trigonal Ag2Au (space group P-3m1)
functional: r2SCAN-L
density of states within about 0.2 eV of the Fermi level: 0.275 states/eV per atom
mean Fermi velocity: 13.06 10⁵ m/s

monoclinic Si2H2Cl4 (space group P21/c)
functional: BLYP+D3(BJ)
remark: without LO-TO splitting
highest zone-center phonon: 2241 cm-1

orthorhombic Au2Ag3 (space group Immm)
functional: DFT (r2SCAN)
density of states within about 0.2 eV of the Fermi level: 0.236 states/eV per atom

cubic ScPd3B (space group Pm-3m), using the LaPd3B cell parameters
functional: PBEsol+U
density of states within about 0.2 eV of the Fermi level: 0.785 states/eV per atom

tetragonal K2VFCl4 (space group P4/mmm)
functional: SevenNet-0 (machine-learned potential)
bulk modulus: 17 GPa

triclinic In7N3Sb2As2 (space group P1)
functional: DFT-PBEsol
formation energy: 0.1 eV/atom

NbPt3 (space group Pm-3m)
functional: PET-OMat-S (machine-learned potential)
lowest optical phonon at the zone centre (negative if imaginary): 93.78 cm⁻¹

tetragonal Li3MgIn4 (space group P-4m2)
functional: PET-OMAD-S (machine-learned potential)
volume: 21 Å³/atom

Sc2Se2Te (space group Immm), +1% biaxial strain in the (001) plane, other dimensions held
functional: DFT-PBEsol
hole mass (harmonic mean over directions): 0.222 m_e
energy relative to the unstrained cell: 2.210 meV/atom
mean in-plane stress, positive in tension: 1.340 GPa

Li8SnGeO8 (space group Amm2)
functional: DFT (r2SCAN)
hole mass (harmonic mean over directions): 1.568 m_e

monoclinic Zn3AsCl3 (space group Pm)
functional: DFT-PBEsol
formation energy: -0.8 eV/atom

CaAu5Si2 (space group Immm), +1% uniaxial strain along [010]
functional: DFT (r2SCAN)
lattice constant a: 4.245 Å
lattice constant b: 7.208 Å
lattice constant c: 9.977 Å
density: 11.76 g/cm³
mean distance to the nearest neighbour: 2.512 Å
shortest distance from Ca to its first shell of neighbours: 3.298 Å

monoclinic Bi3GaS3Te3 (space group Pm), ε_biax = +1.2% in the (001) plane
functional: GW (G0W0 from r2SCAN)
calculated band gap: 1.1 eV

tetragonal Bi3O4Br (space group P4/mmm)
functional: DFT (r2SCAN)
hole mass (harmonic mean over directions): 3.061 m_e
shear modulus (Hill average): 35.00 GPa
Young's modulus (Hill average): 89.86 GPa
elastic constant C11: 151.0 GPa
elastic constant C12: 83.96 GPa

trigonal Hf2TaVS8 (space group P3m1)
functional: rVV10
formation energy: -1.3 eV/atom

In5GaSb6 (space group C222), +1% biaxial strain in the (010) plane
functional: rMS-RPBEl
calculated band gap: 0.0 eV

hexagonal NbFe6Ge4Si2 (space group P6/mmm)
functional: DFT-PBEsol
remark: doubtful
volume: 13 Å³/atom

NbC (space group P63/mmc)
functional: OFR2
density of states within about 0.4 eV of the Fermi level: 0.390 states/eV per atom
energy relative to the rocksalt structure: 17.44 meV/atom

orthorhombic NbMoAl6 (space group Cmmm)
functional: hybrid DFT (HSE06)
calculated band gap: 0.0 eV

tetragonal ScHfSn (space group P4/nmm)
functional: LAK
density of states within about 0.2 eV of the Fermi level: 0.566 states/eV per atom

trigonal ZrSi5CGe5 (space group P3m1)
functional: PET-OMat-S (machine-learned potential)
formation energy: 0.3 eV/atom

triclinic As4SO7 (space group P-1), at 4.5 gigapascals
functional: sX-LDA
calculated smallest direct gap: 3.515 eV

Rh3Pb2S2 (space group R-3m), +1.6% biaxial strain in the (0001) plane
functional: DFT-PBEsol
volume: 19 Å³/atom

rhombohedral MnAl2GeO6 (space group R3)
functional: DFT-PBEsol
lowest optical phonon at the zone centre (negative if imaginary): 158.4 cm⁻¹